First-principles data

hybrid DFT (HSE06) run on orthorhombic Pb2Cs4Cl4I3Br in Amm2 finished: mixing enthalpy with respect to I4/mmm Cs2PbCl2Br2 and I4/mmm Cs2PbCl2I2 = 1.322 meV per atom
SCAN run on tetragonal SnPb3Se4 in P4/mmm, (110) face, 15.1 Å thick layer finished: conduction band minimum below the vacuum level = 3.76 eV
HSE06+D3 run on HfZr3Se12 in Cm finished: calculated VBM–CBM gap = 1.16 eV
hybrid DFT (HSE06) run on monoclinic ordered GaP0.5As0.5 in P2_1/m, (010) face, 9.8 Å thick layer finished: ⟨d_NN⟩ = 2.339 Å, height difference between the highest and lowest nuclei in the film = 8.401 Å, minimum atomic pair distance r_min = 2.280 Å
r²SCAN+D4 run on trigonal ordered In0.5Ga0.5Se in P3m1, sheet, 3-layer stack (remark: doubtful) finished: valence band maximum below the vacuum level = 5.56 eV
hybrid DFT (HSE06) run on Y6Au4AlGa in I4/mmm finished: bulk modulus = 79 GPa
DFT (LDA) run on monoclinic ZnNaRbS2 in C2/c, (001) face, 10.6 Å thick layer finished: valence band maximum below the vacuum level = 4.52 eV
DFT (r2SCAN) run on triclinic GaPt3Ba3 in P-1, Sr incorporated on the Ba sublattice (next to 2 Ga and 6 Pt), 1/12 substitution finished: energy of substitution = -0.08 eV
DD-r²SCANH run on tetragonal Na2RbCsS2 in P4mm, neutral Na vacancy, 48-atom simulation cell (remark: doubtful) finished: total spin moment per cell = 1 μB
rev-vdW-DF2 run on monoclinic SnZrS2Te2 in C2/m finished: cell parameter a = 6.571 Å, b-axis length = 3.802 Å, c = 12.48 Å, mass per unit volume = 5.638 g/cm3, ⟨d_NN⟩ = 2.758 Å, Zr–neighbour distance averaged over the 6 closest atoms = 2.888 Å
DFT (PBEsol) run on tetragonal Pt14CoMo in P4/mmm, neutral Pt vacancy (site 3 of 5), 32-atom supercell, referenced to the pure elements finished: formation energy = 1.78 eV
DFT (r2SCAN) run on orthorhombic PtV2 in Fmmm finished: density of states N(E) averaged over approximately E_F ± 0.2 eV = 1.133 states/eV per atom, ⟨v_F⟩ = 2.989 10⁵ m/s
DFT (PBEsol) run on Ta2RuCo3 in P63/mmc, neutral Ta vacancy, 36-atom cell finished: density of states N(E) averaged over approximately E_F ± 0.4 eV = 1.177 states/eV per atom, total spin moment per cell = 0.000 μB, maximum site-projected spin moment = 0.000 μB, spin polarization ratio near the Fermi energy = -0.11 %
HSEsol+SOC run on cubic IrMoZrHf in F-43m, (110) face, 9.2 Å thick layer finished: work function = 4.34 eV
DFT (LDA) run on tetragonal GaNi6Ta in P4/mmm, W incorporated on the Ta sublattice, 1/4 substitution (remark: doubtful: the average over energy may be far from the value at the Fermi level itself, and can even change the other way) finished: density of states N(E) averaged over approximately E_F ± 0.4 eV = 0.452 states/eV per atom
DFT (r2SCAN) run on orthorhombic Co4Nb2ZrGe4 in Immm finished: density of states N(E) averaged over approximately E_F ± 0.4 eV = 0.627 states/eV per atom, mixing enthalpy with respect to Immm Nb3Co4Ge4 and Immm Zr3Co4Ge4 = -16.81 meV per atom
DFT (LDA) run on rhombohedral BiIn8As9 in R3m, long dopant–dopant distance (remark: doubtful: it includes the strain energy of another functional's geometry) finished: pair interaction energy (negative = attractive) = -0.058 eV
DFT (r2SCAN) run on orthorhombic HfCu2Rb2Te4 in C222 finished: G_VRH = 14.68 GPa, Young's modulus E in the Hill approximation = 36.81 GPa, isotropic Poisson ratio (VRH) = 0.254, polycrystalline P-wave velocity = 2.796 km s⁻¹, isotropic aggregate V_S = 1.607 km s⁻¹, elastic Debye temperature θ_D = 167.3 K
vdW-DF2 run on rhombohedral Cu3CaSe3 in R-3, Sc incorporated on the Ca sublattice, 1/4 substitution finished: density of states N(E) averaged over approximately E_F ± 0.4 eV = 0.544 states/eV per atom
DFT (r2SCAN) run on tetragonal GaMoTi in I4mm, Zn incorporated on the Ga sublattice, 1/9 substitution finished: density of states N(E) averaged over approximately E_F ± 0.4 eV = 0.895 states/eV per atom
HLE17 run on lithium niobate-type TiMgO3, In incorporated on the Ti sublattice, 1/8 substitution finished: total spin moment per cell = 1 μB, maximum site-projected spin moment = 0.163 μB
DFT (r2SCAN) run on cubic ZnCu2O4 in Fd-3m finished: volume per atom = 10.1 Å3/atom
DFT (r2SCAN) run on orthorhombic Al2Ca2O5 in Ima2, Zn incorporated on the Al sublattice (6-fold site), 1/8 substitution finished: energy of substitution = 6.06 eV
SevenNet-l3i5 (machine-learned potential) run on Mn6N in C2/m, neutral Mn vacancy, 28-atom cell, Mn-rich finished: formation energy = 1.24 eV
PET-OMat-S (machine-learned potential) run on rhombohedral Fe7Zr6 in R-3m, (10-11) face, 4.2 Å thick layer finished: surface energy γ = 2.00 J/m2
BEEF-vdW run on orthorhombic ordered Sr0.5Ca0.5Ag in Pmma, neutral Ca vacancy, 32-atom supercell, referenced to the pure elements (remark: doubtful: it includes the strain energy of another functional's geometry) finished: formation energy = 1.60 eV
hybrid DFT (HSE06) run on triclinic CdZnCu4Ge2S4Te4 in P1 finished: calculated VBM–CBM gap = 0.98 eV
optB88-vdW run on rhombohedral AuSr2N in R3m, (11-20) face, 7.6 Å thick layer (remark: doubtful: the gap is so narrow that the bands may be crossed or inverted) finished: calculated minimum direct energy gap = 0.233 eV
hybrid DFT (HSE06) run on monoclinic PaCs2F7 in C2/c, (001) face, 13.9 Å thick layer (remark: doubtful: this method may have relaxed the cell to another structure than the given one) finished: valence band maximum below the vacuum level = 9.04 eV
v2-sregTM run on hexagonal PdPt3 in P6_3/mmc, (0001) face, 7.0 Å thick layer finished: work function = 5.77 eV
hybrid DFT (HSE06) run on orthorhombic Pt5Zn3V in Imm2 finished: calculated VBM–CBM gap = 0.00 eV
hybrid DFT (HSE06) run on tetragonal FeSrB in P4/nmm, (100) face, 9.2 Å thick layer finished: density of states N(E) averaged over approximately E_F ± 0.2 eV = 0.329 states/eV per atom, spin polarization ratio near the Fermi energy = 12.08 %, maximum site-projected spin moment = 2.290 μB